Simulation summary

Formula & Space group & Method & Eg (HSE06) [eV] & lab value \\
\hline
iron trichloride (FeCl₃) & Cm & HSE06 & 1.67 & - \\
europium(II) chloride fluoride (EuClF) & P4/nmm & HSE06 & 3.01 & - \\
rhombohedral titanous fluoride & - & HSE06 & 2.60 & - \\
MnNaCs₂Br₆ & I4/mmm & HSE06 & 0.68 & - \\
Mn₂Ni₃TeO₈ & R-3m & HSE06 & 2.09 & - \\
AlCrB₂O₆ & R-3 & HSE06 & 4.97 & - \\
CoNiLa₂O₆ & R-3 & HSE06 & 1.26 & - \\
Sn₂PbIF₅ & Cm & HSE06 & 3.50 & - \\
VRuO₅ & Cmcm & HSE06 & 1.79 & - \\
IrOF₄ & C222₁ & HSE06 & 1.92 & - \\
TiFeRb₂O₄ & Cmc2₁ & HSE06 & 2.91 & - \\
manganese diselenide (MnSe₂) & Pnnm & HSE06 & 0.57 & - \\
tetragonal palladium monoxide & P4₂/mmc & HSE06 & 0.90 & band gap 0.8 eV \\
RuNi₃Li₂O₈ & C2/m & HSE06 & 1.36 & - \\
beta-sodium ferrite & - & HSE06 & 4.66 & - \\
CrFeMnO₄ & Imma & HSE06 & 1.90 & - \\